Task: estimate the OFR2 result for trigonal Ti₃Ru₄Ni₂Al₃ (P-3m1) (ordering with P-3m1 symmetry, 33% of pairs unlike) (remark: doubtful: it includes the strain energy of another functional's geometry).
Answer: ΔE relative to the P-3m1 ordered structure (67% unlike pairs) -5.453 meV/atom